First-principles data

cubic TlNbF6 [Fm-3m, No. 225]; r²SCAN; volume: 26.1 Å³/atom
tetragonal Rb2CuZnF6 [P4/mmm, No. 123]; r²SCAN; volume: 13.7 Å³/atom
rhombohedral CsCeIn2Cl6 [R3, No. 146]; r2SCAN+U; volume: 37.0 Å³/atom
WPt2Ge3 [Pmc21]; r²SCAN; volume: 15.9 Å³/atom
BaRuGaP [P4/nmm]; r²SCAN; volume: 24.1 Å³/atom
triclinic Ba2Sn8Bi [P-1, No. 2]; r²SCAN; volume: 31.5 Å³/atom
orthorhombic Zr3Ir6Si5 [Pmmn, No. 59]; r²SCAN; volume: 15.7 Å³/atom
tetragonal IrPd3Zn4 [P4/mmm, No. 123]; r²SCAN; volume: 13.8 Å³/atom